First-principles data

C14H16N6NiO4S2 (P-1, No. 2)
functional: r2SCAN+rVV10 shifted to the HSE06 gap
onset of direct absorption at 1 per μm: 4.10 eV
theoretical onset above band gap: 0.11 eV
onset of direct absorption at 10 per μm: 5.12 eV
direct absorption at 589 nm: 0.00 per μm
efficiency of an ideal solar cell 0.5 μm thick by direct absorption: 0.0 %

Sn4Ag3RhSr2 (P-4m2, No. 115)
functional: r²SCAN
mean Bader charge (Sr): 1.43 e
mean Bader charge (Rh): -0.84 e
mean Bader charge (Ag): -0.57 e
mean Bader charge (Sn): -0.08 e

SnBiAs (C2/m)
functional: r2SCAN+rVV10
field gradient Vzz (Sn): -1.15 ×10²¹ V/m²
field gradient's asymmetry (Sn): 0.60
field gradient Vzz (Bi): -13.9 ×10²¹ V/m²
field gradient's asymmetry (Bi): 0.90
quadrupole coupling size (Bi): 142 MHz
highest NQR line (Bi): 22.0 MHz

PuNaKF6 (P-31c, No. 163)
functional: HSE
theoretical least direct gap: 3.97 eV

ZnTi4Hf (P4/mmm, No. 123)
functional: r²SCAN
states at the Fermi level per eV per atom of its element (Hf 5d): 1.43
states at the Fermi level per eV per atom of its element (Ti 3d): 1.15
states at the Fermi level per eV per atom of its element (Zn 3d): 0.018

Ir4Zr3Sc (Pmmm, No. 47)
functional: r²SCAN
states at the Fermi level: 0.74 per eV per atom

MnNa6O4 (P6_3mc, No. 186)
functional: r2SCAN+U
mean Bader basin volume (Na): 9.0 Å³
mean Bader basin volume (Mn): 11.6 Å³
mean Bader basin volume (O): 20.6 Å³

scheelite-type barium tungstate (I4_1/a, No. 88)
functional: r²SCAN
hole mass (in the ab plane): 3.7 m_e
hole mass (along c): 9.4 m_e

PaNa2Sb2Se6 (C2/m, No. 12)
functional: r2SCAN+rVV10 shifted to the HSE06 gap
theoretical onset above band gap: 0.13 eV
onset of direct absorption at 10 per μm: 3.04 eV
direct absorption at 589 nm: 0.64 per μm
efficiency of an ideal solar cell 0.5 μm thick by direct absorption: 15.7 %

C14H12Ag2N2O4 (C2/c)
functional: r2SCAN+rVV10
electrons per atom (filled shells, Ag 4d): 9.8
band centre from the valence band top (filled shells, Ag 4d): -2.33 eV
electrons per atom (filled shells, C 2p): 2.7
band centre from the valence band top (filled shells, C 2p): -5.60 eV
electrons per atom (filled shells, O 2p): 4.7
band centre from the valence band top (filled shells, O 2p): -3.96 eV

In6Ba (Cmcm, No. 63)
functional: r²SCAN
electrons per atom (filled shells, Ba 5p): 5.9
band centre from the Fermi level (filled shells, Ba 5p): -14.19 eV
electrons per atom (filled shells, In 5s): 1.2
band centre from the Fermi level (filled shells, In 5s): -5.52 eV
electrons per atom (filled shells, In 5p): 2.1
band centre from the Fermi level (filled shells, In 5p): -2.86 eV

Re3Pr2B6 (C2/c, No. 15)
functional: r²SCAN
states at the Fermi level: 0.40 per eV per atom

titanium monoselenide (TiSe) (Pnma, No. 62)
functional: r²SCAN
permittivity at 633 nm (ε1): 2.9
permittivity at 633 nm (ε2): 16

lacunar spinel V4AlS8 (F-43m, No. 216)
functional: r²SCAN
states at the Fermi level: 0.22 per eV per atom

Co2TiGa (P4/mmm)
functional: r²SCAN
plasma frequency: 3.53 eV
rms Fermi velocity: 4.66 ×10⁵ m/s
resistivity times mean free path: 19.2 ×10⁻¹⁶ Ω m²
lowest plasma frequency: 3.49 eV
highest plasma frequency: 3.55 eV
resistivity times mean free path along best axis: 18.7 ×10⁻¹⁶ Ω m²

Pd3Yb2Ge5 (Ibam, No. 72)
functional: r²SCAN
states at the Fermi level per eV per atom of its element (Yb 5d): 0.30
states at the Fermi level per eV per atom of its element (Yb 4f): 0.91
states at the Fermi level per eV per atom of its element (Pd 4d): 0.17
states at the Fermi level per eV per atom of its element (Ge 4s): 0.056
states at the Fermi level per eV per atom of its element (Ge 4p): 0.27

C14H16B2F4N4 (P2_1/c, No. 14)
functional: HSE
theoretical least direct gap: 2.52 eV
theoretical band gap with spin-orbit coupling: 2.45 eV

ZnPd9Cr2 (P4/mmm, No. 123)
functional: r2SCAN + SOC
magnetic anisotropy constant: -0.35 MJ/m³
magnetic anisotropy energy: -0.19 meV per magnetic atom

Sn3ScCa4 (I4/mcm, No. 140)
functional: r²SCAN
reflectance (450 nm): 46 %
reflectance (550 nm): 49 %
reflectance (633 nm): 47 %
reflectance (650 nm): 47 %

BiSnIn5 (P4/mmm, No. 123)
functional: r²SCAN
shear modulus: 5.9 GPa
Young's modulus: 17.0 GPa
Poisson ratio: 0.43
density: 7.44 g/cm³
hydrostatic bulk modulus: 41.8 GPa
universal anisotropy index: 3.4

Pt3MnTe8 (R-3m, No. 166)
functional: r2SCAN+rVV10
field gradient Vzz (Mn): 1.40 ×10²¹ V/m²
field gradient's asymmetry (Mn): 0.00
quadrupole coupling size (Mn): 11.1 MHz
highest NQR line (Mn): 3.34 MHz

calcium triflate (CaC2S2O6F6) (R-3, No. 148)
functional: r2SCAN+rVV10
elastic constant (C11): 12.5 GPa
elastic constant (C12): 1.9 GPa
elastic constant (C13): 8.7 GPa
elastic constant (C33): 31.0 GPa
elastic constant (C44): 8.3 GPa
elastic constant (C14): 0.8 GPa

Pt3Sb2 (P-3m1, No. 164)
functional: r²SCAN
states at Fermi level with spin-orbit coupling: 0.39 per eV per atom

IrPdLaO6 (P-31c, No. 163)
functional: r2SCAN shifted to the HSE06 gap
refractive index at long wavelengths: 2.72
electronic permittivity: 7.40
refractive index at 589 nm: 2.90
birefringence at long wavelengths: 0.336
birefringence at 589 nm: 0.665
onset of direct absorption at 1 per μm: 1.58 eV